DFT results

r2SCAN gives the 11 non-hydroxyl O atoms (those within 4 Å of the defect) at interstitial H (charge +1; as a hydroxyl; nearest metals In at 2.6 Å, In at 2.7 Å, In at 2.7 Å, Ga at 2.8 Å and In at 3.0 Å) in a-InGaZnO (In:Ga:Zn = 3:2:1) (remark: not checked against measurements; a learned potential made the glass; without the cell's charged background, about 0.2 eV higher per unit of positive charge) a mean O 1s binding energy shift in the initial-state approximation, relative to the same atoms without the defect of 0.06 eV.